Compound  System  Method  Remark  Result
an extra Zn atom in densified amorphous SiO2  charge 0, mean over cells' lowest sites  DD-PBE0 on r²SCAN geometries  not checked against measurements; the glass is a bond-switching model  solution energy (atomic Zn reference) 0.32 eV
SiO2 on Si0.5Ge0.5(001) strained to Si  Si atom (bonded to 2 O at 1.67 Å, 1 B at 1.94 Å and 1 Ge at 2.42 Å; bonded to the added B; 0.5 Å into the amorphous SiO2 from the interface) at a Si dangling bond (backed by two Si and one Ge, a centre of the Pb family) with B in place of the Si (charge -1; spin moment 1 μB; 1.1 Å into the Si0.5Ge0.5 from the interface) in a stack  PBEsol ΔSCF on HSE06 geometries  atoms' shifts narrowly missed their lab check; one small model of the interface; the alloy is an ordered stand-in; the frozen core made Si's shifts 12% too large in test molecules; includes this model's interface dipole  Si 2p binding energy shift due to initial-state effects, relative to the line averaged over the Si0.5Ge0.5 interior before the defect is introduced 0.26 eV; ΔEB(Si 2p), final-state component, referred to the average line inside the Si0.5Ge0.5 in the defect-free structure 0.72 eV
clean C54-TiSi2(001)  C atom (bonded to H, 2 C and Co; one of 5 alike) of intact adsorbed CoCp(CO)2, adsorbed at a surface density of 0.64 × 10¹⁴ per cm²  PBEsol ΔSCF on r²SCAN+rVV10 geometries  its lab check passed, but had no case like this; the thin slab distorts; the surface is metastable, as it has a lower form; at best metastable, as a reacted form is lower; a bond of the surface opens  binding energy Eb of the carbon 1s level with respect to the Fermi energy after calibration to one experimental line 284.90 eV
[Si(C2H4NO2)2(OH)2] in water  octahedral, singlet, ligand bound by 2 amine N and 2 carboxyl O; ligand, in any protonation state: glycinate  B3LYP-D4/C-PCM with no outer waters  -  highest harmonic frequency 3827 cm^-1